First-principles data

Compound & Symmetry & Case & Theory & E_surf [J m⁻²] \\
\hline
HfCuGeAs & P4/nmm, tetragonal & (110) surface & r²SCAN & 1.36 \\
B2 TbZn & - & (100) surface & GGA-PBEsol & 1.37 \\
MgSnN2 & Pna21 & (010) surface & r²SCAN & 1.76 \\
beta-bismuth monoiodide & C2/m, monoclinic & (20-1) surface & r²SCAN+rVV10 & 0.18 \\
MgMnTe2 & P-4m2 & (112) surface & r²SCAN & 0.39 \\
Ti4Cr2Ge5 & Ibam, orthorhombic & (120) surface & r²SCAN & 1.75 \\
La2Rh2Sn & C2/c, monoclinic & (11-3) surface & r²SCAN & 0.97 \\
MnFeSi2 & P21 & (10-1) surface & r²SCAN & 1.75 \\